DFT results

formula & space group & case & theory & remark & result \\
\hline
ScAl$_7$N$_8$ & Cm & point defect Si$_\text{N}$, alloy with ordered site occupancy, 2a crystallographic site with 4 adjacent aluminum atoms, 1.94 Å away on average & r2SCAN meta-GGA & - & d$_{NN}$(Si–N) at q = +5 1.77 Å; Δr(Si) from the lattice site, q = +5 1.53 Å; d$_{NN}$(Si–Al) at q = +1 2.33 Å; Δr(Si) from the lattice site, q = +1 0.18 Å; d$_{NN}$(Si–Al) at q = 0 2.26 Å; Δr(Si) from the lattice site, q = 0 0.12 Å \\
Al$_7$BN$_8$ & Cm & point defect Si$_\text{Al}$, atomically ordered alloy, substitution at the 4b Wyckoff site, 4 neighbouring N atoms, average site–N distance 1.88 Å & DD-RSH-CAM & this charge state isn't settled & d$_{NN}$(Si–N) at q = +1 1.69 Å; Δr(Si) from the lattice site, q = +1 0.13 Å; d$_{NN}$(Si–N) at q = -1 1.74 Å; Δr(Si) from the lattice site, q = -1 0.04 Å \\
wurtzite InN & P63mc & interstitial Si & DD-RSH-CAM & - & d$_{NN}$(Si–N) at q = +4 1.76 Å \\
wurtzite AlN & P63mc & interstitial Si & r2SCAN meta-GGA & this charge state isn't settled & d$_{NN}$(Si–N) at q = 0 1.67 Å \\
YAl$_3$N$_4$ & Cm & point defect Si$_\text{Al}$, alloy with ordered site occupancy, 2a crystallographic site with 4 adjacent nitrogen atoms, 1.96 Å away on average & r2SCAN meta-GGA & - & d$_{NN}$(Si–N) at q = +1 1.79 Å; Δr(Si) from the lattice site, q = +1 0.13 Å; d$_{NN}$(Si–N) at q = -1 1.81 Å; Δr(Si) from the lattice site, q = -1 0.33 Å \\
anosovite-type tritantalum pentanitride & - & point defect Si$_\text{Ta}$, 8f position, CN = 6 (N), average neighbour distance 2.09 Å & r2SCAN meta-GGA & - & d$_{NN}$(Si–N) at q = +3 1.77 Å; Δr(Si) from the lattice site, q = +3 0.62 Å; d$_{NN}$(Si–N) at q = -1 1.75 Å; Δr(Si) from the lattice site, q = -1 0.17 Å \\